Ca4LuO(BO3)3 (Cm); r²SCAN, Reuss's bound at 300 K; r2SCAN Reuss-averaged bulk modulus at 300 K 106.9 GPa
BaInO3 (Pm-3m); r²SCAN, Reuss's bound at 300 K; r2SCAN Reuss-averaged bulk modulus at 300 K 107.6 GPa